DFT results

At the LAK on r2SCAN geometries level, an O atom (bonded to 2 Ga and 1 Zn at 1.81 to 1.94 Å) in amorphous InGaZnO4 (cooled at 270 K/ps) (defect-free, quenched sample 6) (remark: such values missed their lab check; a learned potential made the glass) shows a quadrupole coupling C_Q of ¹⁷O of 3.89 MHz.